Simulation summary

We ran r2SCAN+rVV10 on C17H14Cu2I2NP (space group P-1) and found that its elastic constant (C45) is 0.8 GPa, its elastic constant (C46) is -0.2 GPa and its elastic constant (C56) is -0.1 GPa. We ran DFT (r2SCAN) on V4W5Mo4 (space group C2/m) and found that its interband ε2 (3 eV) is 22 and its interband ε2 (5 eV) is 20. When HfTi2NiPd3As4 (space group Pm) is calculated with DFT (r2SCAN), the energy of formation is -0.78 eV per atom. When LaAu4Al (space group Cmmm) is calculated with DFT (r2SCAN), the elastic constant (C44) is 29.4 GPa, the elastic constant (C55) is 41.3 GPa and the elastic constant (C66) is 32.7 GPa. When Na3Ca2MoO6 (space group C2/m) is calculated with r2SCAN+U, the largest spin moment within a sphere is 0.53 μB. We ran DFT (r2SCAN) on Pd2Pt (space group I4/mmm) and found that its resistivity times mean free path along worst axis is 6.00 ×10⁻¹⁶ Ω m² and its spin polarisation of current is -10 %. When Sc2Ag3Au (space group P4mm) is calculated with DFT (r2SCAN), the energy of formation is -0.46 eV per atom. When Ca2Au6Ge (space group P-3m1) is calculated with DFT (r2SCAN), the resistivity times mean free path along worst axis is 22.9 ×10⁻¹⁶ Ω m². When V2NiAu (space group P4/mmm) is calculated with DFT (r2SCAN), the mean interband ε2 from 800 to 2500 nm is 49. We ran hybrid DFT (HSE06) on Sc2BiSb (space group P63/mmc) and found that its calculated band gap with spin-orbit coupling is 0.00 eV. We ran DFT (r2SCAN) on TmCoIn5 (space group P4/mmm) and found that its bulk modulus is 79 GPa. When La2Mg3Ru2 (space group C2/m) is calculated with DFT (r2SCAN), the unscreened plasma energy of free electrons is 2.78 eV, the least unscreened plasma energy over polarisations is 2.27 eV, the lowest plasmon is 11.35 eV, the plasmonic quality −ε1/ε2 at 633 nm is 0.06, the sunlight absorbed by an opaque piece is 40 % and the daylight through a 10 nm film is 20 %. We ran DFT (r2SCAN) on Ti2NiIr2CuGa2 (space group P-4m2) and found that its field gradient Vzz (Ga) is -0.46 ×10²¹ V/m², its field gradient's asymmetry (Ga) is 0.50, its quadrupole coupling size (Ga) is 1.91 MHz and its highest NQR line (Ga) is 0.992 MHz. We ran DFT (r2SCAN) on YMg2Ga2 (space group I4/mmm) and found that its interband ε2 (3 eV) is 12 and its interband ε2 (5 eV) is 6.9. We ran DFT (r2SCAN) on SrPd2Zn (space group R-3m) and found that its nearest neighbours (Pd–Zn) is 2.59 Å and its nearest neighbours (Sr–Pd) is 3.08 Å. When La3Au8Ga3 (space group C2/m) is calculated with DFT (r2SCAN), the shear modulus is 30.1 GPa, the Young's modulus is 81.8 GPa, the Poisson ratio is 0.36, the density is 12.3 g/cm³, the hydrostatic bulk modulus is 96.0 GPa and the universal anisotropy index is 0.32. We ran r2SCAN+U on titanium sesquioxide (Ti2O3) (space group P-1) and found that its electrons per atom (filled shells, Ti 3d) is 2.1, its band centre from the valence band top (filled shells, Ti 3d) is -3.70 eV, its electrons per atom (filled shells, O 2p) is 5.0 and its band centre from the valence band top (filled shells, O 2p) is -5.36 eV. When Ca2Rh4PtSb3 (space group P-4m2) is calculated with DFT (r2SCAN), the electrons per atom (filled shells, Rh 4d) is 8.6, the band centre from the Fermi level (filled shells, Rh 4d) is -2.71 eV, the electrons per atom (filled shells, Pt 5d) is 9.1, the band centre from the Fermi level (filled shells, Pt 5d) is -3.21 eV, the electrons per atom (filled shells, Sb 5s) is 1.6 and the band centre from the Fermi level (filled shells, Sb 5s) is -10.40 eV. When Zr3SnB (space group Cmcm) is calculated with DFT (r2SCAN), the states at the Fermi level is 0.52 per eV per atom. When (ClO2)NbF6 (space group Pmmn) is calculated with r2SCAN+rVV10, the energy of formation is -2.16 eV per atom. When Tb2Mo3Si4 (space group P21/c) is calculated with DFT (r2SCAN), the unscreened plasma energy of free electrons is 1.66 eV, the least unscreened plasma energy over polarisations is 1.55 eV, the lowest plasmon is 18.75 eV, the sunlight absorbed by an opaque piece is 48 %, the daylight through a 10 nm film is 23 % and the width of hyperbolic range is 0.00 eV. When Y3Ir2PdAl3 (space group P-62m) is calculated with DFT (r2SCAN), the absorption of a small sphere in water (400 to 700 nm) is 14 μm²/μm³ and the absorption of a small sphere in water (700 to 1350 nm) is 6.1 μm²/μm³. We ran r2SCAN+rVV10 on CuInZrTe3 (space group Cmcm) and found that its elastic constant (C44) is 5.8 GPa, its elastic constant (C55) is 24.2 GPa and its elastic constant (C66) is 33.0 GPa. We ran DFT (r2SCAN) on Zr6O (space group P-31m) and found that its bulk modulus is 116 GPa. When BaScReO6 (space group P312) is calculated with DFT (r2SCAN), the mean electron mass is 2.10 electron masses. When Sr2RuAuN (space group P4/mmm) is calculated with DFT (r2SCAN), the plasma frequency is 4.53 eV, the rms Fermi velocity is 7.29 ×10⁵ m/s, the resistivity times mean free path is 17.9 ×10⁻¹⁶ Ω m², the lowest plasma frequency is 2.46 eV, the highest plasma frequency is 7.04 eV and the resistivity times mean free path along best axis is 7.57 ×10⁻¹⁶ Ω m². We ran DFT (r2SCAN) on Fe2CrAl (space group P4mm) and found that its states at the Fermi level is 0.43 per eV per atom. When RuAuAl2 (space group Cmmm) is calculated with DFT (r2SCAN), the calculated band gap with spin-orbit coupling is 0.00 eV. When Na2CdUTe4 (space group P2/m) is calculated with r2SCAN+rVV10, the mean electron mass is 18.00 electron masses. When NaLi2AsBr6 (space group R3) is calculated with r2SCAN+rVV10, the calculated least direct gap is 3.33 eV. When Rb2Cr2US6 (space group C2/m) is calculated with r2SCAN+rVV10, the elastic constant (C46) is 7.8 GPa. We ran r2SCAN shifted to the HSE06 gap on K5NaO3 (space group C2/m) and found that its calculated onset above band gap is 0.18 eV, its onset of direct absorption at 10 per μm is 2.81 eV, its direct absorption at 589 nm is 0.81 per μm and its efficiency of an ideal solar cell 0.5 μm thick by direct absorption is 18.6 %.